Computed values

* Tm₂Hf₂O₇ in P1: HSE06 formation energy ΔE_cp relative to the most competing phases 25 meV per atom